{"compound": "bare Co(0001)", "system": "surface Co atom (bonded to 9 Co, and to O of the adsorbate; 0.1 Å above the adsorbate-free surface's top heavy atom; one of 2 alike) beside the adsorbed product of the step OH* → O* + H* (earlier: OH is adsorbed alone), coverage 1.19 per nm²", "method": "r2SCAN ΔSCF on r2SCAN+rVV10 geometries", "remark": "the product may have lower forms; about the mean of a spin-split line", "core-level Co 2p3/2 binding-energy shift (relative to the substrate's own line) [eV]": 0.05, "initial-state part of the Co 2p3/2 shift (relative to the substrate's own line) [eV]": 0.02, "final-state (screening) part of the Co 2p3/2 shift (relative to the substrate's own line) [eV]": 0.03}